DFT results

| compound | space group | system | method | result |
|---|---|---|---|---|
| trigonal CdF2 (cadmium fluoride) | P3m1, no. 156 | - | r2SCAN+D3(BJ) | lowest optical phonon at the zone centre (negative if imaginary) 44.03 cm⁻¹ |
| delta-Sb2Te | - | +1.6% axial strain in the [1-100] direction | rVV10 | lowest optical phonon at the zone centre (negative if imaginary) 25.45 cm⁻¹ |
| trigonal LiSrRhF6 | P312, no. 149 | - | DFT (PBEsol) | lowest optical phonon at the zone centre (negative if imaginary) 92.21 cm⁻¹; mean electronic relative permittivity 2.499; long-wavelength refractive index (mean over directions) 1.581; birefringence (extraordinary less ordinary index) -0.010 |
| Al4PAs3 | R3m | +1% biaxial strain in the (0001) plane | DFT (r2SCAN) | lowest optical phonon at the zone centre (negative if imaginary) 65.32 cm⁻¹; mean lattice thermal conductivity at 300 K 57.02 W/(m K); lattice thermal conductivity across the c axis at 300 K 64.29 W/(m K); mean lattice thermal conductivity at 300 K with a single isotope of each element 57.02 W/(m K) |